Simulation summary

| Formula | System | Theory | Remark | Interatomic potential at 0.8 Å [eV] | Interatomic potential at 0.9 Å [eV] | Interatomic potential at 1 Å [eV] | Interatomic potential at 1.1 Å [eV] | Interatomic potential at 1.2 Å [eV] | Interatomic potential at 1.4 Å [eV] |
|---|---|---|---|---|---|---|---|---|---|
| Fe + Cd system (two neutral atoms in free space) | lowest-energy state found, with respect to the isolated atoms | scalar-relativistic CCSD(T) | not checked against measurements | 350.5 | 220.9 | 143.8 | 94.64 | 63.01 | 28.78 |